| Formula | Symmetry | lab value | Theory | Remark | E_form [eV atom⁻¹] |
|---|---|---|---|---|---|
| ordered Hf2TiSi0.5Ge1.5 | Amm2, no. 38 | - | GGA-PBEsol | - | -0.78 |
| CuAgIn4Sb2Se4 | C222, no. 21 | - | r²SCAN | - | -0.40 |
| TaWS3Se | Cm, no. 8 | - | r2SCAN+D3(BJ) | - | -1.03 |
| Sr2Mg6Zn3 | P-62m | - | r2SCAN+D3(BJ)-ATM | doubtful: it includes the strain energy of another functional's geometry | -0.06 |
| V5Ni | Cmmm, no. 65 | - | GGA-PBEsol | - | -0.07 |
| Ni3P | Cmcm | Ni3P (I-4): formation enthalpy = -0.5187 eV/atom (298 K, relative to white phosphorus) | GGA-PBEsol | - | -0.50 |
| PbCdSn2TeSe3 | Pmmm, no. 47 | - | HSE | doubtful: it includes the strain energy of another functional's geometry | -0.44 |
| Au2Cu | Pnma | - | optPBE-vdW | doubtful: it includes the strain energy of another functional's geometry | -0.01 |